compound & symmetry & system & measured & functional & remark & result \\
\hline
LaLuRh6B4 & P6/mmm & neutral Lu-on-Rh antisite, 36-atom cell, from the pure elements & - & MACE-MPA-0 (machine-learned potential) & - & ΔE$_{f}$ 1.91 eV \\
ordered Si$_{0.5}$Ge$_{0.5}$ & Pmm2 & - & Si0.5Ge0.5 (alloy, amorphous): optical gap 1.45 eV (film, hydrogenated a-Si,Ge:H, about 50 at.% Ge, glow discharge, Tauc plot) & MS2 & - & calculated maximum gap around the Fermi energy 0.699 eV; calculated energy gap between occupied and unoccupied states 0.699 eV \\
Ge4CSi3 & P3m1 & - & - & GFN1-xTB (tight binding) & - & cell volume per atom 20.3 Å3/atom \\
Pb$_{3}$SnGe$_{4}$ & I-42m & - & - & PET-OMAD-S (machine-learned potential) & - & single-crystal elastic constant C44 20.69 GPa; ω$_{max}$(Γ) of the simulation cell 204.0 cm^-1; polycrystalline Poisson's ratio ν (Hill average) 0.344; longitudinal acoustic velocity (polycrystalline average) 3.029 km/s; transverse elastic wave velocity in the polycrystal 1.476 km/s; Debye temperature (elastic) 157.3 K \\
Al$_{6}$MoTi & C2/m & (0 1 0) slab, 7.6 Å slab & - & DFT (LDA) & - & calculated bandgap energy 0.00 eV \\
AgAsO2 & C2 & (001) surface, 6.3 Å film & - & DFT-r2SCAN & doubtful: it includes the strain energy of another functional's geometry & γ$_{surf}$ 0.35 J/m² \\
m-ZrO$_{2}$ & - & (0 0 1) slab, 7.8 Å slab & ZrO2 (phase not stated): electron affinity 2.07 eV & DFT-PBEsol & - & electron affinity χ 3.29 eV \\
Sb4Se3S3 & Cm & - & - & PBE+D3(BJ) & - & formation energy from the elements -0.30 eV/atom \\
Au$_{5}$K & P6/mmm & K-site Sr (Sr$_{\mathrm{K}}$), 1 out of 6 & - & DFT-PBE & - & lattice constant a 5.788 Å; unit-cell edge length c 4.552 Å; mean dopant–neighbour distance over the 18 closest atoms 3.549 Å; ΔV$_{atom}$/V$_{atom}$ -0.217 % \\
ordered Ba$_{0.5}$Sr$_{1.5}$S$_{3}$ & Imm2 & - & - & WC & doubtful: it includes the strain energy of another functional's geometry & enthalpy of mixing ΔH$_{mix}$ from the I41md end members Ba$_{2}$S$_{3}$ and Sr$_{2}$S$_{3}$ 14.95 meV per atom \\
InSc$_{2}$Y$_{2}$N$_{5}$ & R-3m & - & - & DFT-r2SCAN & - & formation energy from the elements -1.65 eV/atom \\
Pb$_{2}$PF & R-3m & (11-20) slab, 6.2 Å slab & - & DFT-PBE & - & γ$_{surf}$ 0.53 J/m² \\